DFT results

* beta-Ga2O3 (space group C2/m), V on Ga's site, octahedral Ga site, charge +2, no free-carrier scattering, 1e20 defects/cm³, 300 K, relaxation-time approximation: HSE06 (partly with r2SCAN force constants) + T-matrix and Boltzmann transport (remark: the same calculation in r2SCAN missed its lab check on dopants that give free carriers; the defect's scattering is probably a little low; the change in the bonds probably reaches beyond the atoms calculated) cut-off frequency below which phonon modes account for 50% of the lattice heat conduction 2.0 THz, phonon MFP at 50% thermal conductivity accumulation 64 nm